DFT results

compound  symmetry  theory  result
K4Au2BiSb  Amm2  r²SCAN+rVV10  mean Bader charge on potassium atoms 0.75 e; mean Bader charge on gold atoms -0.70 e; mean Bader charge on bismuth atoms -0.81 e; mean Bader charge on antimony atoms -0.81 e
Sc<sub>6</sub>P<sub>2</sub>Te<sub>3</sub>Se  C2/m, no. 12  r2SCAN meta-GGA  mean Bader charge on scandium atoms 1.60 e; mean Bader charge on phosphorus atoms -2.06 e; mean Bader charge on tellurium atoms -1.32 e; mean Bader charge on selenium atoms -1.53 e
CdMgS<sub>2</sub>  P-4m2, no. 115  r2SCAN meta-GGA  mean Bader charge on magnesium atoms 1.68 e; mean Bader charge on cadmium atoms 0.94 e; mean Bader charge on sulfur atoms -1.31 e
Y<sub>8</sub>CN<sub>3</sub>S<sub>3</sub>  R-3m, no. 166  r2SCAN meta-GGA  mean Bader charge on yttrium atoms 1.69 e; mean Bader charge on carbon atoms -2.29 e; mean Bader charge on nitrogen atoms -2.06 e; mean Bader charge on sulfur atoms -1.60 e
TaCuGe  Pnma  r2SCAN meta-GGA  mean Bader charge on tantalum atoms 1.06 e; mean Bader charge on copper atoms -0.26 e; mean Bader charge on germanium atoms -0.80 e
Ca2Au6Si  Fm-3m  r2SCAN meta-GGA  mean Bader charge on calcium atoms 1.49 e; mean Bader charge on gold atoms -0.72 e; mean Bader charge on silicon atoms 1.36 e
Y5AgS4  C2/m  r2SCAN meta-GGA  mean Bader charge on silver atoms -1.90 e; mean Bader charge on yttrium atoms 1.73 e; mean Bader charge on sulfur atoms -1.69 e
Co<sub>2</sub>SiP  P2<sub>1</sub>/c, no. 14  r2SCAN meta-GGA  mean Bader charge on cobalt atoms -0.16 e; mean Bader charge on silicon atoms 0.60 e; mean Bader charge on phosphorus atoms -0.29 e